Computed values

* Pd12AuIn3 in P4/mmm: BEEF-vdW D(E) averaged from about 0.4 eV below to about 0.4 eV above EF 0.849 states/eV per atom
* ZnAl3 in P4/mmm: HISS D(E) averaged from about 0.2 eV below to about 0.2 eV above EF 0.311 states/eV per atom
* Pd3In in Pm-3m, Pt substituting for In, 12.5% Pt: BEEF-vdW D(E) averaged from about 0.4 eV below to about 0.4 eV above EF 0.860 states/eV per atom
* hexagonal Cu5Al in P-62m: PET-OMAD-S (machine-learned potential) V/N 11.8 Å3/atom
* rhombohedral Fe4Co3Ni in R-3m, neutral cobalt-site vacancy (VCo) (site 2 of 2), 32-atom cell, μi = μi(pure element): DFT-r2SCAN E_f 1.66 eV
* orthorhombic UO3 in P2_12_12_1, (100) facet, 13.0 Å thick film: PBEsol+D4 valence band maximum below the vacuum level 6.82 eV
* Ni2SeS3 in P-3m1, sheet, 2 layers: r²SCAN+D3(BJ) work function φ 5.40 eV
* monoclinic MgTiNb2O8 in C2, neutral niobium-site vacancy (VNb) (4-fold site), 24 atoms per supercell: r²SCAN+D3(BJ)-ATM total spin moment per cell 5 μ_B, maximum site-projected spin moment 1.172 μ_B
* tetragonal V3Au2 in I4/mmm, (110) facet, 4.3 Å thick film: DFT-HSE06 (remark: doubtful: it includes the strain energy of another functional's geometry) surface energy γ 1.66 J/m²
* monoclinic Pt2BiSbAs2 in P2_1: TPSS (remark: doubtful) refractive index at 589 nm 4.726
* tetragonal V5S4 in I4/m, antimony substitutional on vanadium (Sb_V) (12-fold site), 1 out of 15: rev-vdW-DF2 D(E) averaged from about 0.4 eV below to about 0.4 eV above EF 0.767 states/eV per atom
* rhombohedral Bi3Te4 in R-3m, 2D sheet, number of layers: 2: r²SCAN+D3(BJ) mean NN distance 3.102 Å, vertical distance between the top and bottom atoms 24.09 Å, average spacing between adjacent layers 13.37 Å
* orthorhombic MgYRh in Pnma, (001) facet, 12.7 Å thick film: DFT-PBEsol surface energy γ 1.31 J/m²
* gamma-TeO2, (100) facet, 4.3 Å thick film: r²SCAN+D4 valence band maximum below the vacuum level 6.28 eV
* Ga2Se5 in C2/m: rev-vdW-DF2 mh* (harmonic average over directions) 0.743 m_0
* TaCoSi in Pnma, Al substituting for Si, 1 in 8: DFT-HSE06 energy of substitution 1.51 eV
* cubic Fe3Ge in Pm-3m, bismuth substitutional on germanium (BiGe), 1 out of 8: DFT-r2SCAN (remark: doubtful: it includes the strain energy of another functional's geometry) energy of substitution 2.56 eV
* LaNiO3 in R-3c, Na substituting for La, 1 in 8: DFT-HSE06 (remark: doubtful) D(E) averaged from about 0.4 eV below to about 0.4 eV above EF 0.083 states/eV per atom, total spin moment per cell 6 μ_B, maximum site-projected spin moment 1.141 μ_B
* tetragonal NiCu2Al in P4/mmm, germanium substitutional on aluminum (GeAl), 1 out of 8: DFT-PBEsol D(E) averaged from about 0.4 eV below to about 0.4 eV above EF 0.432 states/eV per atom
* monoclinic Ca3Al2Si2 in C2/m, zinc substitutional on aluminum (ZnAl), 1 out of 10: DFT-r2SCAN a 6.098 Å, b-axis lattice constant 18.43 Å, unit cell dimension c 4.090 Å, average distance from the dopant site to its 3 nearest neighbors 2.455 Å, volumetric strain based on volume per atom -0.431 %
* TiWCoPt in Pmmm, Ta substituting for Ti, 1 in 8: DFT-r2SCAN a 3.690 Å, b-axis lattice constant 3.874 Å, unit cell dimension c 3.937 Å, average distance from the dopant site to its 12 nearest neighbors 2.727 Å, volumetric strain based on volume per atom 0.545 %
* SrMg2Cu2Sn2 in R-3m: DFT-PBEsol D(E) averaged from about 0.2 eV below to about 0.2 eV above EF 0.236 states/eV per atom, Hill shear modulus 35.53 GPa, Young's modulus E in the Hill approximation 84.14 GPa, elastic modulus C11 117.4 GPa, elastic modulus C12 24.10 GPa, elastic modulus C13 12.57 GPa
* Au4In7Bi in P-43m: DFT-r2SCAN D(E) averaged from about 0.4 eV below to about 0.4 eV above EF 0.328 states/eV per atom
* monoclinic TaSnS4 in P2_1/m: r²SCAN+rVV10 V/N 21.4 Å3/atom
* CsK4H5 in C2/m, (110) surface, 11.5 Å film: DFT-HSE06 computed minimum direct band gap 3.050 eV
* rhombohedral La4In3 in R-3: DFT-r2SCAN computed band-gap energy 0.00 eV
* orthorhombic Fe3Co2Pt4Ni in Pmm2, (110) facet, 6.4 Å thick film: HSE12s D(E) averaged from about 0.2 eV below to about 0.2 eV above EF 0.288 states/eV per atom, spin polarisation near the Fermi level -8.70 %, maximum site-projected spin moment 3.671 μ_B
* rhombohedral Sr2PtNiO6 in R-3, sodium substitutional on strontium (NaSr), 1 out of 6: DFT-PBEsol energy of substitution 4.11 eV
* Sr2AlNbO6 in Fm-3m, Ru substituting for Al, 1 in 4: DFT-HSE06 computed gap between the highest occupied and lowest unoccupied levels 1.220 eV, total spin moment per cell 1 μ_B, maximum site-projected spin moment 0.808 μ_B
* tetragonal Mg2TeSe in P4/mmm: DFT-HSE06 median optical transition energy 5.816 eV, ΔE_mix vs. Fm-3m MgSe and Fm-3m MgTe 57.27 meV/atom
* tetragonal MgAu6Ge in P4/mmm, arsenic substitutional on germanium (AsGe), 1 out of 4: DFT-r2SCAN (remark: doubtful: the k-mesh, or the interpolation on it, may be too coarse) a 4.101 Å, unit cell dimension c 8.373 Å
* monoclinic Ti4NbAl5 in Cm, neutral niobium self-interstitial (Nb_i), 30 atoms per supercell: vdW-DF2 (remark: doubtful: a label or description may not fit the structure that was computed) D(E) averaged from about 0.4 eV below to about 0.4 eV above EF 0.784 states/eV per atom